Calculated properties

Crystal; Symmetry; Functional; Result
GeSbTe3; No. 148; r2SCAN+rVV10 shifted to the HSE06 gap; "computed optical absorption onset relative to Eg 0.31 eV; threshold energy for direct absorption of 10 per micrometer 1.36 eV; coefficient of direct absorption for 589 nm light 54 per μm; ideal solar cell efficiency η (thickness L = 0.5 μm, direct absorption) 14.5 %"
YZr5; Cm; r2SCAN; "n(Y 4d) per atom summed over filled states 2.3; DOS-weighted average of E − EF over occupied Y 4d states -1.31 eV; n(Zr 4d) per atom summed over filled states 3.0; DOS-weighted average of E − EF over occupied Zr 4d states -1.35 eV"
CuAlSeS; Cc; HSE06; computed bandgap energy 2.69 eV
Sc2CrSi2; No. 12; r2SCAN; bulk modulus K 101 GPa
NaUBr6; No. 5; r2SCAN+U; electron effective mass m* 17.00 m_0
KFe2I8; C2/m; r2SCAN+U+rVV10; size of the spin moment per iron atom with spin-orbit interaction included 3.75 μB
Zn3GaRhO6; No. 160; r2SCAN; "average Bader volume per Zn atom 10.3 Å^3; average Bader volume per Ga atom 7.7 Å^3; average Bader volume per Rh atom 12.9 Å^3; average Bader volume per O atom 11.9 Å^3"
Pt2CuSn; No. 123; r2SCAN; "average Bader volume per Pt atom 18.4 Å^3; average Bader volume per Cu atom 11.1 Å^3; average Bader volume per Sn atom 14.4 Å^3"